Computed values

Crystal  Symmetry  Case  Method  Remark  Result
amorphous SiO2 with 4.1 OH/nm²  -  reaction O-H* + Hf(NMe2)4 → O-Hf(NMe2)3* + HNMe2 (Hf(NMe2)4 = tetrakis(dimethylamido)hafnium) at a full inhibitor layer of butyltrihydroxysilane (bound by Si(nBu)(OH)3 + H* → SiC4H11O2* + H2O; 2.8 per nm²), 1.45 nm² supercell  ωB97M-V//r2SCAN+rVV10  not checked against measurements; one patch of a glass that a learned potential made; the separated products may be too high; the slab has a lower form  reaction energy from the separated reactants to the separated products -1.06 eV
Ti-substituted Pca2₁ ZrO2, 6.25% of cation sites  -  zero external stress, random alloy modelled by one Zr30Ti2O64 SQS  HSE06  not checked against measurements  lattice parameter a 5.276 angstrom; unit-cell edge b 5.038 angstrom; unit-cell parameter c 5.071 angstrom
zinc-blende Si0.5Ge0.5  -  O in an interstitial position complexed with F in an interstitial position (O(i)–F(i)), an ordered alloy, charge -1, Cs symmetry, local vibrational mode: the highest of 7 found about its light atoms, mainly a stretch of Si-O  RPBE at r2SCAN's lattice  the defect has a further local mode, which wasn't calculated  harmonic wavenumber for a supercell of 64 lattice sites with single-k-point sampling 901 cm⁻¹
the (30-32) twin boundary in WC-type MoP  -  -  r2SCAN + Landauer transport  this method missed its lab check on pure metals' clean boundaries  spin-up specific resistance 5.30 fΩ m²; spin-down channel area-specific resistance 5.46 fΩ m²
clean Ru(0001)  -  band of the rock of CH3 bonded to C (2 modes per cell) at the reacting site before the step Et* + H* → C2H6 (earlier: C2H6 dissociates at a bond to H), cell area 1.0 nm²  rev-vdW-DF2  not checked against measurements  surface-normal component of the infrared intensity per cell 0.9 km/mol
O vacancy decorated with 2 H atoms near the amorphous Al2O3/amorphous SiO2 interface  -  in the amorphous Al2O3, 2.1 Å away from interface 1  HSE06  one site in one model; not checked against measurements  EB (bound if positive) relative to 2 separate interstitial H atoms at 2.1 Å in a-Al2O3, for EF = E_CBM(a-Al2O3) -0.78 eV
gas-phase DEA reaction SOF4 + e⁻ → SOF3⁻ + F  -  -  PBE0-D3(BJ)//ωB97X-D3(BJ)  not checked against measurements  0 K thermochemical threshold energy -0.59 eV
monoclinic HfO2(010) between Mo(110) electrodes  -  Mo atom (bonded to 14 Mo at 2.67 to 3.19 Å; 4.4 Å into the electrode from the electrode's outer plane) in a stack  LAK ΔSCF on r2SCAN geometries  atoms' shifts narrowly missed their lab check; one small model of the interface  BE(Mo 3d5/2) from the Fermi level after calibration against a single measured line 228.17 eV; shift in Mo 3d binding energy from its average over the electrode's interior molybdenum atoms -0.01 eV
C  Fd-3m  Cl on C's site, charge -1, 2 unpaired electrons, no free-carrier scattering, 1e20 defects/cm³  PBEsol (partly with r2SCAN force constants) + T-matrix and Boltzmann transport  the same calculation in r2SCAN missed its lab check on dopants that give free carriers; leaves out scattering by the defect's spin or reorientation; from a small supercell, whose images affect the defect strongly; the force constants are rough  drop in κ_lat at T = 300 K 77 %; extra thermal resistivity at T = 300 K 1.4 m K/kW
amorphous mixed oxide of indium, gallium and zinc in the atomic proportions 5:1:6  -  O atom (bonded to 4 Zn; 3.45 Å from the defect) at interstitial H (charge -1; as a hydroxyl; nearest metals Zn at 2.3 Å, In at 2.6 Å, In at 2.8 Å, Zn at 2.9 Å and In at 2.9 Å)  r²SCAN  such values missed their lab check; a learned potential made the glass; it may ionize in a larger cell; metals trap two of the electrons, and in HSE06 such forms are almost never as stable as charge +1  NQCC C_Q for ¹⁷O 3.01 MHz; electric field gradient asymmetry parameter 0.82
beta-Si3N4  -  N vacancy defect complexed with a P dopant on a Si site (Vac(N)–P(Si)), lowest formation energy configuration for each q  DD-r2SCAN  not checked against measurements  lowest eigenvalue of the elastic dipole tensor in charge state 0 (positive for lattice expansion) -18.2 eV; middle principal value of the elastic dipole tensor Pij at q = 0 (positive = expands the crystal) -8.3 eV; largest eigenvalue of the defect force-dipole tensor at charge 0 (positive when the defect expands the lattice) 9.1 eV
cubic Si  Fd-3m, #227  sheared along [11-2] on the (111) plane with hydrostatic pressure held at 8 GPa, remaining stresses relaxed, stress and strain referenced to the hydrostatically compressed crystal  r²SCAN  -  strain normal to the shear plane at 21% shear strain 0.0 %; strain normal to the shear plane at 24.5% shear strain -0.2 %; strain normal to the shear plane at 28% shear strain -0.5 %; strain normal to the shear plane at 31.5% shear strain -0.8 %; strain normal to the shear plane at 35% shear strain -1.2 %
clean Rh(111)  -  F atom (bonded to S; one of 2 alike) of intact adsorbed SF4, adsorbate coverage of 1.01 per nm²  PBEsol ΔSCF on r2SCAN+rVV10 geometries  its lab check passed, but had no case like this  F 1s core-electron binding energy (CEBE) from EF on a scale anchored to one measured line 684.74 eV
monoclinic HfO2  P21/c  Se on O's site, on the O site with 4 Hf neighbours at a mean 2.20 Å, net spin 0 μB at charge +6 and 1 μB at charge +5, in a metastable form at charge +6  r²SCAN  it has rearranged away from the named sites; one charge is never the lowest (negative U); an unsure charge correction; one charge would lose its carrier to a band; such values missed their lab check  Franck–Condon relaxation energy in charge state +5 after a vertical transition from charge state +6 3.01 eV
gas-phase dissociative electron attachment e⁻ + Se(OH)(OiPr) → Se(OiPr) + OH⁻  -  -  r2SCAN-D4//ωB97X-D3(BJ)  not checked against measurements  0 K thermochemical threshold energy 1.15 eV
3C-SiC  F-43m  interstitial C, 3C polytype, charge 0, spin 1, about D2d symmetry, nucleus: Si with 4 C at 1.88 to 1.90 Å, 3.46 Å from the atom with the most spin, mean of 8 alike  PBEsol on HSE06 geometries  not a gapped ground state in this method; the isotropic part lacks core polarization  ²⁹Si a_iso -1.56 MHz; ²⁹Si anisotropic HFCC A_aniso (A∥ = A_iso + 2A_aniso) -0.23 MHz